DFT results

a collision-limit estimate on CCSD(T)//PBE0-D3(BJ) gives the gas-phase reaction SiH3(OPh) → SiH3 + OPh (remark: not checked against measurements) a log10 of an upper bound on the high-pressure rate constant in s⁻¹ (200 °C) of -24.1, a log10 of an upper bound on the high-pressure rate constant in s⁻¹ (300 °C) of -16.7 and a log10 of an upper bound on the high-pressure rate constant in s⁻¹ (400 °C) of -11.4.
a collision-limit estimate on CCSD(T)//PBE0-D3(BJ) predicts that the gas-phase reaction PMe2(NH2) → PMe2 + NH2 (remark: not checked against measurements) has a log10 of an upper bound on the high-pressure rate constant in s⁻¹ (200 °C) of -18.6, a log10 of an upper bound on the high-pressure rate constant in s⁻¹ (300 °C) of -12.2 and a log10 of an upper bound on the high-pressure rate constant in s⁻¹ (400 °C) of -7.7.
a collision-limit estimate on PBE0-D3(BJ) predicts that the gas-phase reaction AlF3(thf) → AlF3 + THF (thf: tetrahydrofuran) (remark: not checked against measurements) has a log10 of an upper bound on the high-pressure rate constant in s⁻¹ (200 °C) of 0.4, a log10 of an upper bound on the high-pressure rate constant in s⁻¹ (300 °C) of 3.4 and a log10 of an upper bound on the high-pressure rate constant in s⁻¹ (400 °C) of 5.5.
a collision-limit estimate on ωB97M-V//PBE0-D3(BJ) predicts that the gas-phase reaction Cu(acnac) → Cu + acnac (acnac: 4-methylamino-3-penten-2-onato) (remark: not checked against measurements) has a log10 of an upper bound on the high-pressure rate constant in s⁻¹ (200 °C) of -19.3, a log10 of an upper bound on the high-pressure rate constant in s⁻¹ (300 °C) of -12.9 and a log10 of an upper bound on the high-pressure rate constant in s⁻¹ (400 °C) of -8.4.
a collision-limit estimate on ωB97M-V//PBE0-D3(BJ) gives the gas-phase reaction ZrPhCl3 → ZrCl3 + Ph (remark: not checked against measurements) a log10 of an upper bound on the high-pressure rate constant in s⁻¹ (200 °C) of -18.0, a log10 of an upper bound on the high-pressure rate constant in s⁻¹ (300 °C) of -11.6 and a log10 of an upper bound on the high-pressure rate constant in s⁻¹ (400 °C) of -7.1.
a collision-limit estimate on ωB97M-V//PBE0-D3(BJ) predicts that the gas-phase reaction SnH3(OH) → SnH2(OH) + H (remark: not checked against measurements) has a log10 of an upper bound on the high-pressure rate constant in s⁻¹ (200 °C) of -17.4, a log10 of an upper bound on the high-pressure rate constant in s⁻¹ (300 °C) of -11.4 and a log10 of an upper bound on the high-pressure rate constant in s⁻¹ (400 °C) of -7.2.
a collision-limit estimate on r2SCAN-D4//PBE0-D3(BJ) gives the gas-phase reaction SnCl4(NH2Me) → SnCl4 + MeNH2 (remark: not checked against measurements) a log10 of an upper bound on the high-pressure rate constant in s⁻¹ (200 °C) of 8.8, a log10 of an upper bound on the high-pressure rate constant in s⁻¹ (300 °C) of 10.4 and a log10 of an upper bound on the high-pressure rate constant in s⁻¹ (400 °C) of 11.4.
a collision-limit estimate on PBE0-D3(BJ) gives the gas-phase reaction AlMe2(NHtBu) → AlMe2 + NHtBu (remark: not checked against measurements) a log10 of an upper bound on the high-pressure rate constant in s⁻¹ (200 °C) of -24.9, a log10 of an upper bound on the high-pressure rate constant in s⁻¹ (300 °C) of -17.0 and a log10 of an upper bound on the high-pressure rate constant in s⁻¹ (400 °C) of -11.6.
a collision-limit estimate on ωB97M-V//PBE0-D3(BJ) gives the gas-phase reaction Hf(NMe2)4 → Hf(NMe2)3 + NMe2 (remark: not checked against measurements) a log10 of an upper bound on the high-pressure rate constant in s⁻¹ (200 °C) of -24.1, a log10 of an upper bound on the high-pressure rate constant in s⁻¹ (300 °C) of -16.5 and a log10 of an upper bound on the high-pressure rate constant in s⁻¹ (400 °C) of -11.2.
a collision-limit estimate on PBE0-D3(BJ) predicts that the gas-phase reaction GaHEt2 → GaEt2 + H (remark: not checked against measurements) has a log10 of an upper bound on the high-pressure rate constant in s⁻¹ (200 °C) of -19.1, a log10 of an upper bound on the high-pressure rate constant in s⁻¹ (300 °C) of -12.9 and a log10 of an upper bound on the high-pressure rate constant in s⁻¹ (400 °C) of -8.6.
a collision-limit estimate on ωB97M-V//PBE0-D3(BJ) predicts that the gas-phase reaction AlF3(py) → AlF3 + pyridine (py: pyridine) (remark: not checked against measurements) has a log10 of an upper bound on the high-pressure rate constant in s⁻¹ (200 °C) of -1.9, a log10 of an upper bound on the high-pressure rate constant in s⁻¹ (300 °C) of 1.5 and a log10 of an upper bound on the high-pressure rate constant in s⁻¹ (400 °C) of 3.9.
a collision-limit estimate on ωB97M(2)//PBE0-D3(BJ) predicts that the gas-phase reaction Pt(PF3)3 → Pt(PF3)2 + PF3 (remark: not checked against measurements) has a log10 of an upper bound on the high-pressure rate constant in s⁻¹ (200 °C) of 3.7, a log10 of an upper bound on the high-pressure rate constant in s⁻¹ (300 °C) of 6.3 and a log10 of an upper bound on the high-pressure rate constant in s⁻¹ (400 °C) of 8.1.